Calculated properties

Formula	Symmetry	System	Theory	Remark	Isotropic ¹¹¹Cd hyperfine coupling a [MHz]	Axial ¹¹¹Cd hyperfine coupling b (A∥ = a + 2b) [MHz]
wurtzite GaN	P63mc	Cd on Ga's site next to Zn on Ga's site, charge -1, spin 1/2, about C1 symmetry, nucleus: Cd with 4 N at 2.15 to 2.22 Å, part of the defect, 2.22 Å from the atom with the most spin	DD-PBE0 on HSE06 geometries	the isotropic part lacks core polarization	277	-40.7